DFT results

pristine NiSi(010) in the Pnma setting with b as the smallest lattice parameter, surface Ni atom (bonded to 4 Si, and to 2 C of the adsorbate; 0.1 Å above the adsorbate-free surface's top heavy atom) beside intact adsorbed Ru(EtCp)2, coverage 0.44 × 10¹⁴ cm⁻² by r2SCAN+rVV10 (remark: the thin slab distorts; the surface is metastable, as it has a lower form; partly dissociated, with a bond stretched by over 18%) -> shortest Ni–Si bond 2.22 Å, max. Ni-Si bond distance 2.34 Å, shortest Ni–C bond length to the adsorbate 2.32 Å, d_max(Ni–C) to the adsorbate 2.38 Å